Calculated properties

PET-OMat-S (machine-learned potential) run on silver gallium telluride (space group R3m, #160) (remark: without LO-TO splitting) finished: highest phonon wavenumber at q = 0 (without LO–TO splitting) = 201 1/cm
PET-OMat-S (machine-learned potential) run on LaYRu2Si2 (space group P4mm) finished: elastic tensor component C44 = 26.27 GPa, ν_VRH = 0.257, longitudinal wave velocity of the polycrystalline aggregate = 4.438 km/s, shear sound speed (polycrystalline) = 2.538 km/s, Debye characteristic temperature from elastic data = 306.3 K
DFT (r2SCAN) run on CrCo2Zn (space group Fm-3m, #225) finished: density of states N(E) averaged over approximately E_F ± 0.2 eV = 1.104 states/eV per atom, avg. Fermi velocity v_F = 1.614 10⁵ m/s, near-E_F spin polarization = 19.47 %, maximum atom-resolved spin moment = 1.034 μB
HSEsol run on Al3TaO7 (space group C2221, #20) finished: V/N = 9.8 Å^3/atom
DFT-PBEsol run on Ni8AgAu (space group P2/m, #10) finished: lowest zone-center optical phonon frequency (negative if imaginary) = 59.61 1/cm
DFT-PBEsol run on LaNiB2 (space group Amm2, #38) finished: shear sound speed (polycrystalline) = 2.836 km/s, Debye characteristic temperature from elastic data = 383.6 K
PET-OMat-S (machine-learned potential) run on TiBiS2 (space group P-6m2, #187) finished: bulk modulus = 70 GPa
PET-OMat-S (machine-learned potential) run on Mg2ZnSTe2 (space group Imm2) finished: Voigt–Reuss–Hill shear modulus = 16.30 GPa, E_VRH = 43.26 GPa, ν_VRH = 0.327, longitudinal wave velocity of the polycrystalline aggregate = 4.061 km/s, shear sound speed (polycrystalline) = 2.061 km/s, Debye characteristic temperature from elastic data = 224.0 K
DFT (r2SCAN) run on Ag2Cu3Al2 (space group C2/m, #12), uniaxial [001] strain of -2% finished: lattice parameter a = 9.292 Å, lattice constant b = 3.012 Å, cell parameter along the c axis = 6.996 Å, density = 7.833 g/cm³, average nearest-neighbor distance ⟨d_NN⟩ = 2.547 Å, shortest Al–X distance (X in the first shell) = 2.538 Å
hybrid DFT (HSE06) run on SrCuAsF (space group P4/nmm, #129), sheared by +2.25% between the [100] and [001] axes finished: theoretical band gap = 0.00 eV
r²SCAN+D4 run on BeCu2Br2Cl2 (space group Fmm2, #42) finished: average high-frequency dielectric constant = 3.733, isotropically averaged refractive index n(λ → ∞) = 1.932
r²SCAN+rVV10 run on Zr3IrAu2Zn3 (space group P-62m), on the lattice of Zr3IrNi2Zn3 finished: density of states N(E) averaged over approximately E_F ± 0.2 eV = 0.591 states/eV per atom
DFT (r2SCAN) run on BaCdO2 (space group Pnma, #62), keeping the SrCdO2 lattice finished: ε_s = 12.9
DFT-PBEsol run on Cs2NiPdCoS4 (space group C2/m, #12) finished: longitudinal wave velocity of the polycrystalline aggregate = 2.755 km/s, shear sound speed (polycrystalline) = 1.351 km/s, Debye characteristic temperature from elastic data = 156.0 K
DFT (r2SCAN) run on Cs2Zn3Zr2S8 (space group P-1, #2) (remark: doubtful) finished: conduction-band effective mass = 1.56 m₀
vdW-DF-C09 run on L12 Pt3Sn, biaxially strained by +1% in the (111) plane finished: lowest zone-center optical phonon frequency (negative if imaginary) = 87.29 1/cm